Computed values

1. TiWTaC3 (P3m1), -1.5% biaxial strain in the (0001) plane, other dimensions held: DFT-PBEsol average nearest-neighbour interatomic distance 2.151 Å, distance from tantalum to the closest atom in its first coordination shell 2.175 Å, longest Ta–neighbour distance in the first coordination sphere 2.189 Å